1. Tl$_2$Fe(CO$_3$)$_2$ (C2/m, monoclinic): r2SCAN+U+rVV10 energy above the convex hull 20 meV atom⁻¹, mass density 6.54 g/cm3, E$_{form}$ (SOC) -1.369 eV/atom